Computed values

According to LAK on r²SCAN geometries, an O vacancy (charge +1) in low-density a-InGaZnO4 model with ρ = 5.53 g·cm⁻³ (remark: not checked against measurements; a learned potential made the glass; such forms are almost never the stable ones; some sites may ionize in a larger cell) has a standard deviation of the full EPR spectrum due to In, Ga and H hyperfine coupling, averaged over 29 sites of 191.0 mT, a smallest overall electron spin resonance rms line width due to In, Ga and H hyperfine structure among 29 sites of 11.3 mT, a largest overall EPR linewidth (standard deviation) from In, Ga and H hyperfine interactions across 29 sites of 561.9 mT and a 1σ spread among 29 sites in the standard deviation of the whole electron spin resonance pattern due to indium, gallium and hydrogen hyperfine splittings of 153.0 mT.